Relaxed structures from a DFT study of an O vacancy near the interface of Al2O3 on In-terminated InP(001)

They can include metastable forms and reference structures, such as a clean host or a free molecule. Learned potentials proposed many of the starting structures, and made any amorphous part.

A periodic cell (Al58H2In56O97P48, charge +1, net moment 1 μB), relaxed in HSE06:
261
Lattice="11.8136 0 0 0 11.8136 0 0.3338 0.4991 31.6408" pbc="T T T"
In 6.39 5.694 0.004
In 0.456 0.137 0.135
In 11.548 6.295 0.148
O 7.879 10.794 0.101
In 8.966 3.093 0.197
In 2.742 3.315 0.249
In 6.083 0.008 0.447
In 8.917 9.172 0.89
In 2.91 9.091 1.019
P 4.505 4.73 1.574
P 7.412 1.762 1.71
P 10.305 4.672 1.695
P 1.526 1.723 1.831
P 7.291 7.459 1.757
P 1.349 7.41 1.864
P 10.612 10.73 1.868
P 4.544 10.629 2.043
In 8.958 0.287 3.218
In 11.809 3.205 3.207
In 5.896 3.254 3.163
In 3.056 6.067 3.238
In 8.84 6.089 3.254
In 0.035 9.098 3.347
In 2.969 0.33 3.39
In 5.97 8.979 3.371
P 10.362 1.763 4.746
P 1.535 4.621 4.698
P 7.381 4.633 4.737
P 10.345 7.572 4.725
P 7.49 10.559 4.689
P 4.529 1.772 4.751
P 4.421 7.576 4.785
P 1.547 10.56 4.793
In 5.991 0.218 6.18
In 11.839 0.248 6.203
In 2.998 3.186 6.228
In 8.878 3.194 6.231
In 5.944 6.118 6.234
In 11.876 6.12 6.18
In 8.917 9.084 6.213
In 3 9.093 6.274
P 1.521 1.702 7.685
P 7.431 1.692 7.697
P 4.467 4.654 7.705
P 10.388 4.664 7.675
P 1.508 7.599 7.693
P 7.425 7.618 7.681
P 4.505 10.58 7.687
P 10.384 10.566 7.679
In 8.919 6.148 9.149
In 3.004 0.229 9.159
In 8.916 0.22 9.169
In 5.953 3.178 9.166
In 11.856 3.18 9.159
In 2.995 6.133 9.168
In 5.957 9.09 9.17
In 11.848 9.087 9.159
P 4.472 1.711 10.636
P 10.397 1.694 10.642
P 1.504 4.675 10.635
P 7.443 4.671 10.62
P 4.489 7.591 10.637
P 10.391 7.605 10.646
P 1.506 10.571 10.626
P 7.44 10.557 10.642
In 11.858 0.217 12.146
In 5.981 0.255 12.095
In 2.984 3.198 12.085
In 8.929 3.204 12.085
In 5.985 6.136 12.13
In 11.859 6.135 12.145
In 2.966 9.055 12.058
In 8.906 9.069 12.111
P 4.462 10.537 13.467
P 1.502 1.764 13.582
P 7.459 1.755 13.559
P 4.482 4.643 13.569
P 10.395 4.638 13.62
P 1.516 7.631 13.618
P 7.49 7.577 13.634
P 10.347 10.543 13.606
In 3.032 0.235 14.904
In 3.005 6.106 15.029
In 5.982 9.16 14.952
In 8.909 0.28 15.051
In 5.941 3.168 15.056
In 11.769 9.03 15.104
In 11.839 3.184 15.152
In 8.95 6.066 15.153
P 4.636 1.466 16.443
P 4.605 7.576 16.425
P 1.411 10.732 16.371
P 7.278 10.75 16.458
P 10.394 1.644 16.633
P 7.424 4.569 16.623
P 1.567 4.683 16.572
P 10.488 7.445 16.717
In 2.958 9.097 17.434
In 8.803 9.096 17.529
In 3.037 2.92 17.645
In 6.314 6.423 17.946
In 8.819 2.966 18.142
In 0.306 0.439 18.154
In 6.037 0.332 18.438
In 0.462 6.147 18.418
O 1.486 7.926 18.359
O 7.288 8.088 18.599
O 1.493 2.02 18.773
O 7.75 1.388 19.144
O 4.408 3.292 19.16
H 9.576 4.016 19.287
O 2.681 10.111 19.302
O 8.615 10.209 19.35
O 3.351 5.962 19.666
Al 1.302 8.98 19.735
O 4.314 0.654 19.76
O 5.625 10.229 19.813
O 0.664 4.585 19.89
Al 7.125 9.276 19.911
Al 4.567 4.797 19.995
O 6.039 5.803 19.953
O 11.416 9.336 20.001
O 11.502 11.781 20.076
Al 1.091 2.909 20.225
Al 10.081 10.635 20.315
Al 3.967 10.818 20.314
O 11.69 6.931 20.62
Al 4.35 2.21 20.735
Al 7.933 1.404 20.951
O 11.387 2.453 21.011
O 6.222 2.166 21.128
Al 3.042 6.782 21.127
O 2.235 8.305 21.097
O 2.558 2.915 21.228
O 9.498 0.433 21.336
Al 0.402 5.481 21.372
O 7.129 8.213 21.385
Al 6.167 6.695 21.512
Al 10.938 8.321 21.487
O 4.716 4.002 21.591
O 9.541 9.525 21.6
O 8.504 3.046 21.698
Al 11.344 0.774 21.774
O 3.149 10.632 21.99
Al 10.23 3.239 22.132
Al 6.668 3.657 22.112
O 2.067 5.629 22.128
O 4.503 6.896 22.125
O 7.274 11.953 22.15
O 4.243 1.165 22.341
O 10.901 4.871 22.406
O 1.203 0.882 22.549
O 6.889 5.427 22.538
Al 3.022 4.059 22.578
O 9.83 7.371 22.637
Al 2.117 9.24 22.608
Al 8.441 8.554 22.673
O 0.304 9.035 22.677
Al 5.919 1.071 22.803
Al 8.919 11.512 23.006
Al 2.826 12.131 22.981
O 10.813 11.454 23.214
O 10.935 2.297 23.46
O 6.459 2.676 23.571
Al 10.222 6.009 23.64
O 1.576 3.703 23.777
O 2.825 8.062 23.777
O 4.083 4.76 23.869
Al 3.803 6.561 23.91
O 8.531 9.964 23.857
Al 0.98 2.017 23.951
O 7.576 7.694 24.04
Al 11.729 10.2 23.968
O 8.778 1.103 24.16
Al 7.244 5.99 24.217
O 1.738 10.292 24.237
O 8.907 5.176 24.444
O 2.744 1.201 24.545
O 6.095 0.439 24.589
O 11.683 6.356 24.613
Al 7.278 1.734 24.79
Al 1.121 5.075 24.865
O 5.229 6.857 24.875
Al 10.239 1.633 25.099
Al 2.369 8.948 25.218
Al 8.155 8.954 25.288
O 12.022 1.432 25.426
Al 4.994 4.593 25.373
O 6.737 4.785 25.41
O 2.544 5.917 25.442
O 11.017 9.536 25.44
O 6.352 9.585 25.589
O 9.435 7.573 25.771
Al 8.461 4.124 25.906
Al 11.336 7.751 25.885
O 10.146 3.311 25.985
Al 5.387 8.191 26.025
Al 3.644 1.406 26.062
O 4.531 3.004 26.119
Al 6.04 11.261 26.061
O 7.756 2.498 26.244
O 3.732 8.889 26.325
O 9.688 0.459 26.49
O 0.965 4.272 26.468
O 1.29 8.266 26.46
O 4.538 11.844 26.76
O 8.567 9.705 26.896
Al 10.239 10.526 26.895
Al 0.717 0.997 27.012
O 4.457 5.338 27.012
Al 2.592 5.008 27.073
O 11.113 6.551 27.231
O 2.358 1.465 27.321
Al 11.334 3.581 27.264
Al 9.334 6.636 27.252
O 6.471 7.462 27.266
O 12.027 11.198 27.258
O 8.639 5.05 27.441
O 6.903 12.079 27.422
Al 8.393 1.286 27.587
Al 2.637 8.407 27.711
Al 4.789 3.65 27.874
O 11.494 2 28.062
Al 7.6 8.858 28.243
Al 5.495 6.3 28.25
O 3.042 3.834 28.368
O 10.794 9.462 28.43
O 3.937 7.523 28.532
Al 5.361 12.2 28.542
O 4.855 2.1 28.617
O 6.148 4.617 28.599
Al 0.311 6.096 28.564
O 6.007 9.627 28.632
O 8.579 2.685 28.738
O 8.825 7.47 28.66
O 11.615 4.434 28.842
O 1.992 9.673 28.847
Al 0.358 10.441 28.814
Al 7.87 4.249 28.911
Al 3.037 1.943 28.963
O 9.183 12.135 29.042
Al 10.603 1.267 29.443
O 3.681 11.997 29.369
Al 9.972 8.442 29.649
Al 5.057 8.518 29.562
O 8.432 9.551 29.722
O 11.714 7.208 29.778
O 5.941 7.027 29.922
O 11.737 11.753 29.944
Al 3.01 10.582 30.027
Al 8.017 11.216 29.99
O 6.423 12.033 30.024
O 1.7 2.168 30.139
Al 0.534 3.495 30.203
O 8.072 4.827 30.619
O 10.865 2.52 30.748
O 4.101 9.371 30.713
H 4.223 3.051 30.822
O 1.277 4.76 31.176
O 10.318 8.362 31.378
O 2.09 10.875 31.47

A periodic cell (Al58H2In56O97P48), relaxed in HSE06:
261
Lattice="11.8136 0 0 0 11.8136 0 0.3338 0.4991 31.6408" pbc="T T T"
In 6.421 5.707 0.009
In 0.508 0.139 0.071
In 11.539 6.273 0.115
O 7.872 10.804 0.099
In 8.979 3.072 0.154
In 2.753 3.309 0.245
In 6.075 0.015 0.431
In 8.924 9.186 0.862
In 2.922 9.088 0.983
P 4.517 4.739 1.571
P 7.419 1.763 1.697
P 10.303 4.657 1.683
P 1.536 1.708 1.827
P 1.355 7.406 1.837
P 7.312 7.47 1.767
P 10.629 10.746 1.838
P 4.545 10.626 2.035
In 5.905 3.258 3.147
In 8.969 0.286 3.191
In 11.814 3.197 3.184
In 3.057 6.074 3.219
In 8.855 6.086 3.244
In 0.041 9.1 3.308
In 2.975 0.323 3.383
In 5.976 8.982 3.361
P 4.536 1.774 4.744
P 10.365 1.763 4.738
P 1.539 4.621 4.686
P 7.387 4.636 4.733
P 10.358 7.578 4.714
P 7.497 10.565 4.681
P 4.423 7.579 4.78
P 1.546 10.555 4.785
In 5.998 0.223 6.169
In 11.842 0.249 6.189
In 3.002 3.189 6.213
In 8.884 3.196 6.221
In 0.07 6.122 6.166
In 5.947 6.121 6.223
In 8.924 9.086 6.197
In 3.002 9.096 6.264
P 1.524 1.706 7.678
P 7.435 1.697 7.696
P 4.469 4.658 7.7
P 10.392 4.67 7.67
P 1.511 7.602 7.691
P 7.429 7.624 7.674
P 4.508 10.585 7.682
P 10.386 10.57 7.676
In 8.922 6.154 9.142
In 3.006 0.235 9.152
In 8.919 0.225 9.165
In 5.956 3.184 9.161
In 11.859 3.186 9.151
In 2.998 6.137 9.163
In 5.961 9.096 9.163
In 11.851 9.092 9.154
P 4.472 1.718 10.635
P 10.399 1.702 10.641
P 1.504 4.682 10.634
P 7.444 4.679 10.619
P 4.491 7.598 10.635
P 10.392 7.611 10.645
P 1.507 10.579 10.625
P 7.44 10.564 10.641
In 11.859 0.226 12.146
In 5.981 0.263 12.096
In 2.985 3.206 12.086
In 8.931 3.213 12.086
In 5.986 6.144 12.131
In 11.859 6.143 12.146
In 2.967 9.063 12.058
In 8.906 9.076 12.113
P 4.462 10.546 13.47
P 1.5 1.776 13.585
P 7.457 1.766 13.561
P 10.394 4.648 13.624
P 4.48 4.654 13.572
P 1.515 7.64 13.62
P 7.489 7.586 13.636
P 10.348 10.552 13.607
In 3.032 0.246 14.909
In 3.003 6.117 15.038
In 5.983 9.17 14.959
In 8.908 0.289 15.054
In 5.939 3.178 15.064
In 11.767 9.039 15.112
In 11.839 3.197 15.162
In 8.952 6.08 15.164
P 4.633 1.477 16.449
P 4.602 7.588 16.432
P 1.409 10.744 16.374
P 7.277 10.761 16.461
P 10.392 1.654 16.636
P 7.421 4.582 16.628
P 1.565 4.697 16.584
P 10.491 7.456 16.726
In 2.956 9.11 17.445
In 8.803 9.108 17.536
In 3.035 2.93 17.659
In 6.308 6.431 17.962
In 0.301 0.448 18.166
In 8.814 2.972 18.153
O 1.48 7.947 18.365
In 6.032 0.339 18.456
In 0.48 6.158 18.458
O 7.281 8.103 18.596
O 1.485 2.033 18.775
O 7.748 1.395 19.146
O 4.408 3.308 19.162
H 9.577 4.032 19.282
O 2.682 10.123 19.307
O 8.614 10.217 19.353
O 3.332 5.971 19.68
O 4.306 0.668 19.758
Al 1.304 8.992 19.754
O 5.626 10.247 19.811
O 0.656 4.588 19.906
Al 7.125 9.284 19.92
Al 4.554 4.809 20.01
O 6.026 5.816 19.959
O 11.418 9.345 20.014
O 11.496 11.791 20.079
Al 1.087 2.912 20.239
Al 10.079 10.644 20.329
Al 3.963 10.833 20.326
O 11.695 6.936 20.623
Al 4.348 2.22 20.748
Al 7.926 1.41 20.96
O 11.377 2.458 21.01
O 6.216 2.172 21.128
O 2.239 8.315 21.107
O 2.558 2.92 21.228
Al 3.036 6.787 21.153
O 9.49 0.437 21.336
Al 0.39 5.485 21.394
O 7.12 8.217 21.384
Al 6.156 6.699 21.533
Al 10.94 8.328 21.504
O 4.709 4.001 21.595
O 9.534 9.525 21.601
O 8.495 3.048 21.697
Al 11.336 0.787 21.794
O 3.148 10.64 21.987
Al 10.219 3.242 22.136
Al 6.658 3.66 22.129
O 2.055 5.631 22.136
O 4.495 6.886 22.137
O 7.267 11.952 22.146
O 4.24 1.158 22.345
O 10.87 4.876 22.399
O 1.202 0.893 22.55
Al 3.016 4.062 22.592
O 6.873 5.427 22.551
O 9.827 7.374 22.634
Al 2.128 9.246 22.63
Al 8.436 8.554 22.68
O 0.311 9.039 22.688
Al 5.914 1.06 22.817
Al 8.916 11.51 23.013
Al 2.817 12.127 22.996
O 10.812 11.446 23.198
O 10.927 2.29 23.453
O 6.455 2.661 23.575
Al 10.191 6.008 23.652
O 1.566 3.709 23.765
O 2.863 8.098 23.787
O 4.088 4.739 23.881
O 8.506 9.968 23.856
Al 0.979 2.026 23.956
Al 3.78 6.553 23.974
O 7.576 7.695 24.031
Al 11.736 10.21 23.98
O 8.778 1.1 24.163
O 1.751 10.312 24.241
Al 7.168 6.008 24.252
O 8.87 5.186 24.45
O 2.741 1.211 24.547
O 6.1 0.422 24.591
O 11.668 6.346 24.59
Al 7.276 1.725 24.801
Al 1.139 5.094 24.865
O 5.277 6.84 24.856
Al 10.229 1.649 25.118
Al 8.143 8.948 25.293
Al 2.372 8.956 25.253
O 12.013 1.425 25.416
Al 4.975 4.542 25.394
O 6.717 4.754 25.421
O 2.559 5.967 25.391
O 10.964 9.556 25.418
O 6.323 9.565 25.594
O 9.417 7.572 25.773
Al 8.453 4.131 25.909
Al 11.321 7.752 25.868
O 10.155 3.331 25.991
Al 3.64 1.392 26.069
O 4.556 2.958 26.137
Al 5.373 8.16 26.051
Al 6.039 11.242 26.067
O 7.774 2.493 26.243
O 0.996 4.282 26.443
O 1.212 8.294 26.387
O 3.694 8.734 26.38
O 9.684 0.469 26.503
O 4.529 11.819 26.751
O 8.553 9.714 26.895
Al 10.23 10.522 26.887
Al 0.705 0.996 27.006
O 4.446 5.324 27.008
Al 2.549 5.143 27.177
O 11.11 6.538 27.207
O 12.025 11.192 27.239
O 2.348 1.448 27.317
Al 11.368 3.627 27.258
Al 9.347 6.625 27.258
O 6.489 7.445 27.267
O 8.617 5.049 27.448
O 6.894 12.085 27.42
Al 8.383 1.293 27.601
Al 2.534 8.076 27.744
Al 4.756 3.646 27.888
O 11.5 2.022 28.052
Al 5.498 6.301 28.267
Al 7.628 8.845 28.258
O 3.027 3.824 28.385
O 10.789 9.447 28.412
Al 0.44 6.173 28.496
Al 5.348 12.182 28.539
O 4.838 2.083 28.631
O 6.118 4.614 28.629
O 4.032 7.473 28.579
O 6.047 9.642 28.635
O 8.832 7.465 28.66
O 8.525 2.684 28.758
O 11.685 4.477 28.82
O 1.973 9.545 28.836
Al 0.383 10.389 28.77
Al 3.026 1.929 28.949
Al 7.845 4.257 28.912
O 9.187 12.144 29.052
O 3.658 11.954 29.341
Al 10.634 1.248 29.423
Al 10.02 8.391 29.647
Al 5.106 8.519 29.557
O 8.464 9.543 29.742
O 11.596 7.156 29.758
O 6.042 7.058 29.935
O 11.771 11.732 29.9
Al 2.997 10.508 29.961
Al 8.018 11.204 29.982
O 6.419 12.024 30.02
O 1.708 2.162 30.151
Al 0.554 3.518 30.167
O 8.078 4.827 30.625
O 10.883 2.521 30.718
O 4.127 9.36 30.701
H 4.257 3.022 30.863
O 1.286 4.746 31.205
O 10.342 8.372 31.397
O 2.096 10.841 31.424
